With DFT-PBEsol, we obtain for W₅Nb in No. 12 a calculated electronic band gap of 0.00 eV. Calculations on MnZnCd2In3 in C2/m with DFT-PBEsol yield a calculated electronic band gap of 0.00 eV. Calculations on In3Ga3NP4As in P1 (+1.5% biaxial strain in the (010) plane, other dimensions held) with HLE16 yield a calculated electronic band gap of 0.68 eV. Calculations on InGa3Al2N6 in R3 with HSE06@PBE yield a calculated electronic band gap of 3.21 eV.